Simulation summary

Crystal	Space group	Case	Theory	Remark	Result
a-InGaZnO4 cooled at a rate of 270 × 10¹² K/s	-	Zn atom (bonded to 5 O; 3.98 Å from the defect) at interstitial H (charge -1; as H on metal; nearest metals Ga at 1.8 Å, Zn at 1.8 Å, Zn at 2.0 Å, Ga at 2.7 Å and In at 3.5 Å)	LAK on r²SCAN geometries	such values missed their lab check; a learned potential made the glass; usually not the lowest form at this charge; the sign means little, as η is near 1	C_Q(⁶⁷Zn) 17.7 MHz
MgO	Fm-3m	in shear on (110) along [001], other stresses relaxed	r2SCAN	-	elastic strain energy per atom at a shear strain of 1.4% 0.9 meV atom⁻¹; elastic strain energy per atom at a shear strain of 3.5% 5.6 meV atom⁻¹; elastic strain energy per atom at a shear strain of 7% 22.5 meV atom⁻¹; elastic strain energy per atom at a shear strain of 10.5% 50.7 meV atom⁻¹; elastic strain energy per atom at a shear strain of 14% 90.2 meV atom⁻¹; elastic strain energy per atom at a shear strain of 17.5% 141.2 meV atom⁻¹
α-Al2O3 (0001) (hydroxylated, bridging OH: 15.3 nm⁻²)	-	surface O atom (bonded to 2 Al, and to Ti of the adsorbate; accepting an H bond from O; level with the adsorbate-free surface's top heavy atom) beside the adsorbed product of the step O-H* + TiCl4 → O-TiCl3* + HCl, adsorption density 0.73 nm⁻²	r²SCAN ΔSCF on r²SCAN+rVV10 geometries	its lab check passed, but had no case like this; the product may have lower forms	O 1s core ionization energy (relative to the vacuum level of the surface with no adsorbate, calibrated using one experimental peak) 534.24 eV; E_B(O 1s) − E_B(substrate O 1s) 0.00 eV; O 1s XPS shift due to initial-state effects, measured from the substrate's own peak 0.63 eV; final-state relaxation term in BE(O 1s) − BE(substrate O 1s) -0.63 eV
monoclinic HfO2	P21/c	interstitial Co atom, charge +3, spin 1, about Ci symmetry, nucleus: Hf with 7 O at 2.02 to 2.22 Å and 1 Co at 2.59 Å, 2.59 Å from the atom with the most spin, mean of 2 alike	DD-PBE0 on HSE06 geometries	hardly checked against measurements for such a metal; the isotropic part lacks core polarization	isotropic hyperfine coupling constant of ¹⁷⁷Hf -1.58 MHz; axial part (A∥ − A_iso)/2 of the ¹⁷⁷Hf hyperfine tensor 0.31 MHz
uncovered W(110) substrate	-	one impact of a neutral 5 eV Cl atom, incident perpendicular to a 0 K slab, targeted 0.1 Å from the uppermost W atom, undeflected path passing 0.10 Å from a top W atom and 1.48 Å from one 2.1 Å below the top, depths positive below and negative above the uppermost host atom	r²SCAN molecular dynamics	one trajectory, not a mean	instantaneous separation r between the projectile and its nearest neighbour at 62.2 fs 3.39 Å
Si in place of one Al atom 5.5 Å below the Al-terminated γ-TiAl(110) surface	-	indices of the four-atom cell	RPBE on rescaled rev-vdW-DF2 geometries	the same calculation in rev-vdW-DF2 missed its lab check on pure metals	ΔE_sub (Si from Si(s), Al to Al(s)) -0.29 eV
a-Si3N4 with an areal density of 4.3 per nm² for NH2 and 4.3 per nm² for NH	-	reaction N-H* + Ru(acac)3 → N-Ru(acac)2* + Hacac (Ru(acac)3 = tris(acetylacetonato)ruthenium), cell footprint 2.33 nm², gas pressure set to 10 Pa	transition-state theory on r²SCAN+rVV10	not checked against measurements; its edge-sharing tetrahedra may be unusually reactive; one patch of a glass that a learned potential made; the slab has a lower form	Arrhenius activation energy of the gaseous product's desorption step, 250 °C 0.79 eV; log10(A_des / s⁻¹) for the gaseous product at 250 °C 19.2; base-10 logarithm of the product desorption rate constant in s⁻¹ at 250 °C 11.5
gas-phase reaction InCl2(acac) → InCl2 + acac	-	acac: acetylacetonato	ωB97M-V//PBE0-D3(BJ)	not checked against measurements	DH_298 (bond dissociation enthalpy) 365.2 kJ/mol; Gibbs free energy change of the reaction at 298 K and 1 bar 303 kJ/mol; Gibbs free energy change of the reaction at 500 K and 1 bar 259 kJ/mol; Gibbs free energy change of the reaction at 700 K and 1 bar 215 kJ/mol
amorphous indium zinc oxide with an atomic In:Zn ratio of 1:1	-	O atom (bonded to 3 In; to 2 In and 2 Zn without the defect; 2.15 Å from the defect) at an O vacancy (charge +2; the missing O was bonded to 2 In and 1 Zn; nearest metals In at 2.0 Å, In at 2.1 Å, Zn at 2.8 Å, Zn at 3.3 Å and Zn at 3.5 Å)	r2SCAN	such values missed their lab check; a learned potential made the glass	C_Q (e²qQ/h) of ¹⁷O 6.15 MHz; asymmetry parameter of the nuclear quadrupole interaction 0.38
Mn_5 cluster on 1L-MoS2	-	best structure from the search, no reaction with the substrate	r²SCAN+rVV10	this method missed its lab check	E_b/n relative to isolated adatoms (positive = attractive) 0.81 eV; E_bind per atom, free-atom reference (positive = stable) 1.86 eV
first transition state in the aqueous cleavage of the Si-N bond of Si(NH2)2(OH)-NHSiH3 (a cluster model of silicon nitride) by HF2⁻ with NH4⁺	-	3 further explicit waters, etchant at 1 mol/L, its parts already together, associative path; at this point: Si-F forms	ωB97M-V/SMD//B3LYP-D4	-	Wiberg bond index of the Si–N bond to the leaving group 0.81; intrinsic atomic orbital (IAO) charge on the Si center 1.81 e; IAO charge on the leaving N -1.18 e; forming-bond Si–F Wiberg index 0.14
α-AlF3	R-3c	Cl replacing F, atoms exchanged with reservoirs of the pure elements	r²SCAN with HSE06 band edges	not checked against measurements	formation energy with the Fermi level at midgap 4.06 eV; q minimizing the formation energy E_f(q) at E_F = E_g/2 above the VBM 0.00 e